DFT results

Compound  Space group  Theory  Volume [Å³/atom]
Ti2InC  R-3m, no. 166  r2SCAN meta-GGA  15.0